{"compound": "low-density a-InGaZnO₄ model with ρ = 5.53 g·cm⁻³", "system": "O atom (neighbours Ga at 1.88 Å (which has 4 O), In at 2.12 Å (5 O), In at 2.18 Å (5 O); 2.89 Å from the defect) at an O vacancy (charge +2; the missing O was bonded to 3 In; nearest metals In at 2.3 Å, In at 2.4 Å, In at 3.0 Å, Ga at 3.5 Å and In at 3.6 Å)", "method": "HSE06 on r2SCAN geometries", "remark": "such values missed their lab check; a learned potential made the glass; includes a lasting rearrangement of the glass; the sign means little, as η is near 1", "nuclear quadrupole coupling constant C_Q of ¹⁷O [MHz]": 4.31, "η_Q": 0.97}